First-principles data

DFT (r2SCAN) gives substitutional nitrogen on the oxygen site with additional hydrogen in the vicinity of the amorphous Al2O3/bixbyite In2O3(001) interface (7.2 Å from interface 1, on the bixbyite In2O3 side) (remark: one site in one model; a lower electronic state wasn't relaxed; the defect moves or rebonds away from this site; an unsure charge correction; the passivant doesn't stay bonded at the defect; includes a wider rearrangement of the stack; its depth differs with its charge; not checked against measurements) a binding energy (positive if bound) relative to interstitial H 7.3 Å into the bixbyite In2O3 (Fermi level at the VBM of bixbyite In2O3) of -0.27 eV.